crystal & space group & theory & ΔE_mix vs. Fd-3m AlH3 and Fd-3m GaH3 [meV atom⁻¹] \\
\hline
ordered Al0.5Ga0.5H3 & Imma & r²SCAN & 12.27 \\